{"compound": "Cs2NiF6", "space_group": "Fm-3m", "method": "G0W0 from r2SCAN, before the exciton", "computed G₀W₀ quasiparticle gap (excitonic effects neglected) [eV]": 5.93}
{"compound": "CdCl2", "space_group": "C2/m", "method": "r2SCAN+D4", "effective mass of electrons [mₑ]": 0.42}
{"compound": "SrPuN₂", "space_group": "#166", "method": "r2SCAN", "area-weighted mean surface energy from the Wulff construction [J/m2]": 0.77, "Wulff shape flatness": 1, "elongation of the equilibrium crystal shape": 1.01, "formation energy of a 5 nm nanoparticle [eV atom⁻¹]": -1.210}
{"compound": "TaSBr", "space_group": "#44", "method": "PBEsol", "formation energy [eV atom⁻¹]": -1.01}
{"compound": "TlBrCl", "space_group": "#80", "method": "r2SCAN+rVV10", "computed VBM–CBM gap [eV]": 1.97}
{"compound": "ThGa", "space_group": "#141", "system": "(001) face", "method": "PBE", "surface formation energy [J/m2]": 0.91}
{"compound": "NiInAsO6", "space_group": "P312", "method": "r2SCAN+rVV10", "net magnetization [μB per atom]": 0.00}
{"compound": "Ga3InAs3Sb on Ge at +1% strain, cation first", "method": "HSE06 with PBE spin-orbit shift and PBE potential alignment", "remark": "positive if it keeps its carrier in the second material", "valence band offset (VBO) [eV]": 0.456, "conduction band edge offset [eV]": -0.439}